{"formula": "HfO2", "sg": "Pca21", "case": "interstitial O, net spin 0 μB at charge 0 and 1 μB at charge -1", "xc": "DD-r2SCAN", "remark": "a lower electronic state was found; one charge is never the lowest (negative U); from an extrapolated curve; such barriers missed their lab check, and real ones can be far lower", "ΔEb for electron capture, q = 0 (classical, from potential energy curves along the configuration coordinate) [eV]": 0.01, "Marcus barrier for electron capture in charge state 0 [eV]": 0.00, "nonradiative hole capture barrier in the Marcus approximation, charge state -1 before capture [eV]": 0.01}